DFT results

rev-vdW-DF2 predicts that a Pb atom occupying an Al lattice site (site 2 of 2) in Zr8Al4CN3 (#164) (1/12 substitution) has a density of states within about 0.4 eV of the Fermi level of 0.382 states/eV per atom.